{"formula": "elementary step SiCl3N(C(CH3)(NCH3))(CH3)* → SiCl2N(C(CH3)(NCH3))(CH3)* + Cl* on CoSi2(110) with mixed Co/Si termination", "xc": "rev-vdW-DF2", "remark": "this method missed its lab check; the saddle is mainly another motion than the bond's breaking", "apparent activation barrier, referenced to the gas-phase reactant [eV]": -0.33}
{"formula": "interstitial Na in amorphous Sc2O3", "case": "Fermi level at mid-gap", "xc": "r²SCAN+rVV10 on r²SCAN geometries", "remark": "not checked against measurements; a learned potential made the glass", "most stable charge state [e]": 1}
{"formula": "reaction TiCpCl3* → TiCl3* + (Cp)* on Si/Ti-terminated C54-TiSi2(131) (axes a < b < c)", "xc": "rev-vdW-DF2", "remark": "this method missed its lab check; it probably has a faster way to split; DFT didn't follow the whole path", "barrier height from the adsorbed reactant to the transition state [eV]": 1.11, "apparent activation barrier, referenced to the gas-phase reactant [eV]": -1.72}
{"formula": "bare amorphous HfO2 surface", "case": "etch step F2(g) → 2 F (together on 1 Hf), with the surface's Hf-O and O-O formed, and O-Hf parted (F2 breaking its F-F bond), 1.19 nm² cell", "xc": "rev-vdW-DF2//r²SCAN+rVV10", "remark": "not checked against measurements; one patch of a glass that a learned potential made; other bonds change too", "reaction energy with the separated reactants as the zero of energy [eV]": -3.62}
{"formula": "surface reaction SiH3Cl* → SiH2Cl* + H* on CsCl-type RuSi (110), Ru/Si-terminated, carrying 13.4 O per nm² beforehand", "case": "0.97 nm² cell", "xc": "harmonic transition-state theory on rev-vdW-DF2", "remark": "this method missed its lab check on clean surfaces' barriers; the layer has a lower arrangement that the search missed; the surface itself rearranges; counts from the reactant's rearranged layer; may include a further rebuilding of the surface; may be too fast, as any rise to the separated fragments isn't counted", "log10 of the reactive sticking coefficient at 300 °C, neglecting site blocking by the layer": -15.2}
{"formula": "gas-phase abstraction Ni(tmeda)Cl2 + NH2 → Ni(CH3N(CH3)CH2CHN(CH3)CH3)Cl2 + NH3", "case": "tmeda: tetramethylethylenediamine", "xc": "ωB97X-D3(BJ)", "remark": "spin-contaminated", "298 K reaction entropy at 1 bar [J/(mol K)]": 16.0, "change in zero-point energy on reaction [kJ/mol]": 3.5}
{"formula": "amorphous In-Zn oxide (In:Zn = 5:1)", "case": "In atom (bonded to 5 O at 2.08 to 2.22 Å) (the higher in coupling of 2 such), defect-free, quenched sample 5", "xc": "HSE06 on r²SCAN geometries", "remark": "such values missed their lab check, which had only other elements; a learned potential made the glass", "QCC C_Q for In-115 [MHz]": 284}
{"formula": "single Hf-for-Al substitution 4.2 Å under the mixed Al–Ru termination of RuAl(110)", "xc": "RPBE on rescaled rev-vdW-DF2 geometries", "remark": "the same calculation in rev-vdW-DF2 missed its lab check on pure metals", "Hf-for-Al substitution energy vs. solid hafnium and aluminum [eV]": -0.34}
{"formula": "an O vacancy near the interface of Si4O5N2 on Si(001)", "case": "4.7 Å into the amorphous Si4O5N2 from interface 1, total charge 0, reaction: among the atoms of Si-Si + HF, a step that breaks F-H and forms Si-H and Si-F", "xc": "RPBE", "remark": "one path at one site in one model; may include a change elsewhere in the stack; the products have a lower arrangement; not checked against measurements", "E_FS − E(site⁰) − E(HF, gas) [eV]": -2.71}
{"formula": "α-cristobalite SiO2 (101) with silanol number α_OH = 4.9 nm⁻² (single silanols)", "case": "C atom (in a molecule with no bond to the surface; bonded to 3 H and Hf; one of 2 alike) of intact adsorbed HfCp2Me2, coverage 0.61 per nm²", "xc": "HSE06 ΔSCF on r²SCAN+rVV10 geometries", "remark": "its lab check passed, but had no case like this", "C 1s BE (vs. E_vac of the adsorbate-free surface, one-point calibration to experiment) [eV]": 288.18}
{"formula": "oxygen-vacancy–nitrogen complex near the interface of o-Hf0.5Zr0.5O2(100) grown on a-Al2O3", "case": "0.7 Å into the amorphous Al2O3 from interface 1", "xc": "TASK", "remark": "one site in one model; a metastable level in HSE06; the glass itself may hold the carrier; the defect moves or rebonds away from this site; includes a wider rearrangement of the stack; the same calculation in HSE06 missed its lab check", "E_t − E_V (+3/+2, o-Hf0.5Zr0.5O2) [eV]": 0.97}
{"formula": "amorphous InGaO_x (In/Ga = 1/2)", "case": "In atom (bonded to 5 O; 2.44 Å from the defect) at interstitial H (charge +1; as a hydroxyl; nearest metals Ga at 2.3 Å, In at 2.4 Å, In at 2.6 Å, Ga at 2.7 Å and In at 2.9 Å)", "xc": "r²SCAN", "remark": "not checked against measurements; a learned potential made the glass; without the cell's charged background, about 0.2 eV higher per unit of positive charge; with the core hole its sign may differ", "In 1s BE shift (initial state only) vs. mean In BE of the defect-free film [eV]": -0.06, "initial-state indium 1s core-electron binding energy minus that of the same atom without the defect [eV]": 0.06}
{"formula": "the reaction Ni(CH2CHCH2)(Cp)* → Ni(cyclo[CCHCHCHCH])(CH2CHCH2)* + H* on Ni/Si-terminated NiSi(111) precovered with 1.7 CH2CHCH2 per nm²", "case": "1.16 nm² cell", "xc": "harmonic transition-state theory on r²SCAN+rVV10//rev-vdW-DF2", "remark": "the same calculation in rev-vdW-DF2 missed its lab check on clean surfaces' barriers; the barrier may be far too high, as the path may not begin at the reactant's lowest pose; may be too fast, as any rise to the separated fragments isn't counted", "log10(k_f/s⁻¹) at 200 °C": 4.8, "log10(k_f/s⁻¹) at 300 °C": 6.2, "log10(k_f/s⁻¹) at 400 °C": 7.2, "log10 of the reactive sticking coefficient at 300 °C, neglecting site blocking by the layer": 0.0}
{"formula": "gas-phase abstraction Ir(cod)Cp + H → Ir(cyclo[CH2CH2CHCHCH2CHCHCH])Cp + H2", "case": "cod: 1,5-cyclooctadiene", "xc": "ωB97M-V//ωB97X-D3(BJ)", "remark": "this method missed its lab check on transition metals' reaction enthalpies", "heat of reaction ΔH at 298 K [kJ/mol]": -46.7, "ΔG_r at 1 bar and 100 °C [kJ/mol]": -57.3, "ΔG_r at 1 bar and 200 °C [kJ/mol]": -60.5, "ΔG_r at 1 bar and 300 °C [kJ/mol]": -63.8, "ΔG_r at 1 bar and 400 °C [kJ/mol]": -67.1}
{"formula": "the reaction CH3CH(CH3)OH* → CH3CH(CH2)OH* + H* on Ir(111) precovered with 3.1 acac per nm²", "case": "1.61 nm² cell, acac: acetylacetonate", "xc": "harmonic transition-state theory on RPBE//rev-vdW-DF2", "remark": "the layer has a lower arrangement that the search missed; the layer rearranges into a higher form than its reference, and a lower one may exist; the search may have missed a lower arrangement of the layer; may be too fast, as any rise to the separated fragments isn't counted; the reactant is unbound in this method, so this means little", "log10(k_f/s⁻¹) at 200 °C": -2.1, "log10(k_f/s⁻¹) at 300 °C": 0.4, "log10(k_f/s⁻¹) at 400 °C": 2.1}
{"formula": "unsaturated bond on a Ge atom bonded to three other Ge atoms, close to the interface of GeO2 on Ge(001)", "case": "1.5 Å into the Ge from interface 2, total charge 0, reaction: Ge• + HF → Ge-F + H", "xc": "HSE06 + transition-state theory with a kT/h prefactor", "remark": "one path at one site in one model; the released atom ends up bonded, not free; not checked against measurements", "order of magnitude, log10(k/s⁻¹), of the forward rate with zero-point vibrational energy correction at 125 °C": -5.2, "order of magnitude, log10(k/s⁻¹), of the forward rate with zero-point vibrational energy correction at 400 °C": 2.4, "log10 of the ZPE-corrected reverse rate constant in s⁻¹ at 125 °C": 8.4, "log10 of the ZPE-corrected reverse rate constant in s⁻¹ at 400 °C": 10.5}
{"formula": "O vacancy in the near-interface region of La-doped HfO2/SiO2 on Si(001)", "case": "4.8 Å into the amorphous HfO2 from interface 2, the first interface of SiO2 with HfO2, total charge 0, reaction: the O vacancy + H2 → 2 H on its cations", "xc": "r²SCAN + harmonic transition-state theory", "remark": "one path at one site in one model; the reactants have a lower arrangement; only H's modes are counted; no tunnelling; not checked against measurements", "forward H/D kinetic isotope effect at 125 °C": 2.4, "forward H/D kinetic isotope effect at 400 °C": 2.1}
{"formula": "amorphous InGaZnO4 quenched at 270 K/ps", "case": "Ga atom (bonded to 4 O; 3.55 Å from the defect) at an O vacancy with one H 2.1 Å away (charge -1; as H on metal; the missing O was bonded to 1 Ga and 3 Zn; the metals nearest to the vacant site are Ga at 1.7 Å, Zn at 1.8 Å, Zn at 2.0 Å, Zn at 2.6 Å and Zn at 2.7 Å)", "xc": "r²SCAN", "remark": "not checked against measurements; a learned potential made the glass; it may ionize in a larger cell; metals trap two of the electrons, and in HSE06 such forms are almost never as stable as charge +1; includes a lasting rearrangement of the glass; without the cell's charged background, about 0.2 eV higher per unit of positive charge; with the core hole its sign may differ", "Ga 1s BE shift (initial state only) vs. mean Ga BE of the defect-free film [eV]": -0.06, "initial-state gallium 1s core-electron binding energy minus that of the same atom without the defect [eV]": -0.04}
{"formula": "SiH3SiH2SiH2 adsorbed on Si-terminated MnP-type RhSi(011) (axes b < a < c) precovered with 12.6 Si per nm²", "case": "1.58 nm² cell", "xc": "rev-vdW-DF2", "remark": "the search may have missed a lower arrangement of the layer", "minimum Si-Si bond length between adsorbate and surface [Å]": 2.36, "intramolecular Si–H bond length of the adsorbed species [Å]": 1.50, "maximum Si-Si bond length within the adsorbate [Å]": 2.36}
{"formula": "GaN(0001), with H on three in four of the top Ga atoms", "case": "recoil ejection of H from the surface, kick along the outward normal to the H atom, which has 1 H-Ga bond to the surface and is outermost, 1.05 nm² cell at 0 K, one trajectory after a recoil of 3.63 eV", "xc": "r²SCAN molecular dynamics", "out-of-plane kinetic energy of the hydrogen atom at 2.15 fs [eV]": 2.61, "out-of-plane kinetic energy of the hydrogen atom at 4.93 fs [eV]": 1.28, "out-of-plane kinetic energy of the hydrogen atom at 9.04 fs [eV]": 0.58, "out-of-plane kinetic energy of the hydrogen atom at 13.83 fs [eV]": 0.33}
{"formula": "WO2Cl2(g) + HN(CH3)2(g) → WO2(N(CH3)2)Cl(g) + HCl(g)", "xc": "transition-state theory with Eckart tunneling on PW6B95-D3(BJ)//ωB97X-D3(BJ)", "remark": "the same calculation in ωB97M-V missed its lab check on rates", "log10 rate constant (cm3 molecule-1 s-1, 100 °C, high-P limit)": -20.7, "log10 rate constant (cm3 molecule-1 s-1, 200 °C, high-P limit)": -19.5, "log10 rate constant (cm3 molecule-1 s-1, 300 °C, high-P limit)": -18.6, "log10 rate constant (cm3 molecule-1 s-1, 400 °C, high-P limit)": -17.9}
{"formula": "the reaction 27/2 ScSi(s) + Sc(acac)3(g) → 2 Sc2O3(s) + 21/2 ScH2(s) + 27/2 SiC(s) + 3/2 C(s)", "case": "acac: acetylacetonate", "xc": "RPBE//rev-vdW-DF2", "remark": "this method missed its lab check, putting depositions too far uphill", "electronic reaction energy ΔE_r [eV]": -14.41, "Gibbs free energy of reaction at 200 °C and 1 bar partial pressure of each gas [eV]": -13.25, "Gibbs free energy of reaction at 300 °C and 1 bar partial pressure of each gas [eV]": -12.54, "Gibbs free energy of reaction at 400 °C and 1 bar partial pressure of each gas [eV]": -11.85}
{"formula": "ZrSi2", "sg": "Cmcm", "case": "(100) surface, C49 structure, axes c < a < b, 16.6 Å slab, relaxed in the 1×1 cell, a cut that shares one atomic plane's atoms between the two sides, with 1 Zr and 1 Si per cell outermost on one side and 1 Zr and 3 Si per cell on the other, on the side cut with 1 Zr and 1 Si per cell outermost, for the Si atom 1.66 Å below the outermost atom", "xc": "r²SCAN", "remark": "r2SCAN probably overstates the clean faces' magnetism", "vertical shift from the bulk lattice site (positive towards the vacuum) [Å]": 0.14, "lateral atomic relaxation from the bulk-truncated position [Å]": 0.51, "Bader effective charge Q [e]": -1.09, "minimum Si-Si distance [Å]": 2.394, "local magnetic moment [μB]": 0.00}
{"formula": "Ge vacancy with added 2 H near the interface of pseudomorphic Si0.5Ge0.5 on Si(001)", "case": "3.5 Å into the Si0.5Ge0.5 from interface 1", "xc": "HSE", "remark": "one site in one model; this method missed its lab check", "Fermi-contact term A_iso for Ge-73, atom of highest spin density, q = -1 [MHz]": -207.3}
{"formula": "hexagonal titanium", "sg": "P63/mmc", "case": "As_Ti at the (0001) I2 stacking fault", "xc": "RPBE on r²SCAN geometries", "remark": "not checked against measurements; the reference site may not be converged", "segregation energy at the site closest to the fault plane (negative = bound) [eV]": -0.360}
{"formula": "amorphous HfAl2O5", "case": "reaction Hf-O + NH3 → Hf-NH2 + H-O of one molecule with one Hf-O bond, at one 2.07 Å bond picked as typical, with the attacked Hf bonded to 7 O, and the leaving O to 1 Al and 2 Hf at angles of 109° and 114° to the bond", "xc": "r²SCAN+rVV10", "remark": "this method missed its lab check on reaction energies; a learned potential made the glass; other bonds change too; the search is unsure in glasses with a metal; the molecule splits at another bond first; the attacked bond doesn't fully break", "reaction energy ΔE referenced to the isolated molecule and the bare glass, negative if favorable [eV]": 1.82}
{"formula": "alpha-quartz germanium oxide", "sg": "P3121", "case": "F–vacancy defect pair (F_O–V_O), charge -1, atom: F with 2 Ge at 2.05 to 2.07 Å and 2 O at 2.65 to 2.66 Å, part of the defect", "xc": "PBEsol ΔSCF on r²SCAN geometries", "remark": "such values missed their lab check, which had only other elements", "F 1s XPS chemical shift vs. F on the O site (q = +1) [eV]": -4.21}
{"formula": "near-interface V_N, Si3N4 on the polar faces of GaN", "case": "5.1 Å into the amorphous Si3N4 from interface 1, the Ga face, (0001), of GaN against Si3N4", "xc": "r²SCAN", "remark": "one site in one model; shallow levels aren't counted; includes a wider rearrangement of the stack; its rebonding leaves an atom further out short of a bond", "equilibrium charge state with E_F = E_VBM of GaN [e]": 3, "favored charge state under n-type-limit conditions, E_F = E_C of GaN [e]": 0.00}
{"formula": "the reaction ScBr3* → ScBr2* + Br* on Al/Sc-terminated Al3Sc(111) precovered with 8.6 CH3 per nm²", "case": "1.16 nm² cell", "xc": "harmonic transition-state theory on optB88-vdW//rev-vdW-DF2", "remark": "the same calculation in rev-vdW-DF2 missed its lab check on clean surfaces' barriers; the barrier may be too high, as the path starts above the reactants' lowest state; the saddle has no imaginary mode on a rigid slab; may be too fast, as any rise to the separated fragments isn't counted", "log10 of the reactive sticking coefficient at 300 °C, neglecting site blocking by the layer": -7.8}
{"formula": "cubic zirconium(IV) carbide", "sg": "Fm-3m", "case": "vacancy-assisted In migration, on Zr's site, paired with a vacancy of Zr", "xc": "optB86b-vdW on r²SCAN geometries", "remark": "not checked against measurements; a lower path may be missing; activation energies built on it missed their lab check", "E_m (3D) [eV]": 5.28, "highest transition-state energy among the impurity hops, referenced to the ground-state impurity–vacancy complex [eV]": 4.81}
{"formula": "hydroxylated monoclinic ZrO2(-111), with 2.3 terminal OH, 2.3 bridging OH and 2.3 H2O per nm²", "case": "reaction O-H* + Ti(NMe2)4 → O-Ti(NMe2)3* + HNMe2 (first ligand exchange), 1.33 nm² cell", "xc": "HSE06-D3(BJ)//r²SCAN+rVV10", "remark": "not checked against measurements", "ΔE_ads before reaction (negative if bound) [eV]": -1.15, "reaction energy after desorption of the gaseous product, relative to the separated reactants [eV]": -1.45, "overall reaction energy at the best site found, separated reactants to separated products [eV]": -2.38, "energy of the adsorbed products relative to the separated reactants, before desorption [eV]": -1.44, "product desorption energy [eV]": -0.01}
{"formula": "COOH adsorbed on Ru(10-15) precovered with 1.8 (EtCp) per nm²", "case": "1.69 nm² cell", "xc": "rev-vdW-DF2", "remark": "this method missed its lab check on clean surfaces", "formation energy (gas-phase references: H2O, CH4, H2) [eV]": 0.67}